Computed values

With r2SCAN meta-GGA, we obtain for Li4Al3Si3O12Cl in P-43n an average self-force constant of Li of 50 N/m, an average self-force constant of Al of 487 N/m, an average self-force constant of Si of 776 N/m, an average self-force constant of O of 348 N/m and an average self-force constant of Cl of 29 N/m. Calculations on O4ScY in Cm with r2SCAN meta-GGA yield an average self-force constant of Y of 284 N/m, an average self-force constant of Sc of 219 N/m and an average self-force constant of O of 207 N/m. With r2SCAN meta-GGA, we obtain for RhSiY in Pnma an average self-force constant of Y of 131 N/m, an average self-force constant of Rh of 122 N/m and an average self-force constant of Si of 139 N/m. With r2SCAN meta-GGA, we obtain for Ca5In2P6 in Pbam an average self-force constant of Ca of 73 N/m, an average self-force constant of In of 142 N/m and an average self-force constant of P of 114 N/m. With r2SCAN meta-GGA, we obtain for In3Ir in Pnma an average self-force constant of Ir of 156 N/m and an average self-force constant of In of 98 N/m. With r2SCAN meta-GGA, we obtain for AgPSi in R3m an average self-force constant of Ag of 67 N/m, an average self-force constant of Si of 223 N/m and an average self-force constant of P of 233 N/m. Calculations on H3O8PRb2Se in Pc with r2SCAN meta-GGA yield an average self-force constant of Rb of 35 N/m, an average self-force constant of H of 171 N/m, an average self-force constant of P of 1060 N/m, an average self-force constant of Se of 963 N/m and an average self-force constant of O of 339 N/m. Calculations on antifluorite dipotassium selenide with r²SCAN+rVV10 yield an average self-force constant of K of 31 N/m and an average self-force constant of Se of 48 N/m.